Within r2SCAN, Bi substituting for As (next to 4 Y and 2 Zr) in Y3ZrAs4 [Cmmm] (1 in 16) is found to have a lattice constant a of 8.152 Å, a unit cell dimension b of 11.49 Å, a lattice constant c of 4.058 Å, a mean distance between the dopant and its 6 nearest neighbours of 3.000 Å and a relative change in volume per atom of 1.755 %.
Within r2SCAN+rVV10, a neutral ruthenium vacancy (site 2 of 2) in Ga1 Ru4 Sc5 [P4/mmm] (40-atom cell) is found to have a near-Fermi-level density of states (DOS, window half-width ≈ 0.4 eV) of 0.602 states/eV per atom.
Within r2SCAN, a gallium atom occupying a germanium lattice site in Al3 Ge2 Sc3 Zn1 [P31m] (1 in 6) is found to have a near-Fermi-level density of states (DOS, window half-width ≈ 0.4 eV) of 0.448 states/eV per atom.
The (0001) surface of Cu3Si [P63/mmc] (4.1 Å film) was studied in LDA, where its WF equals 5.02 eV.